DFT results

Crystal	Method	Remark	E_f (vs. CH4(g), SiH4(g), HCl(g), H2(g)) [eV]
c-[C(CH2CH3)(SiCl2)CHCHCHCH] adsorbed on NiSi2(111) with Si termination	RPBE//rev-vdW-DF2	the same calculation in rev-vdW-DF2 missed its lab check	7.05